First-principles data

Task: estimate the DFT (r2SCAN) result for LaMgSn in Pnma.
Answer: electrons per atom (filled shells, La 5d) 2.4, band centre from the Fermi level (filled shells, La 5d) -1.82 eV, electrons per atom (filled shells, La 4f) 0.1, band centre from the Fermi level (filled shells, La 4f) -1.49 eV, electrons per atom (filled shells, Sn 5s) 1.5 and band centre from the Fermi level (filled shells, Sn 5s) -7.65 eV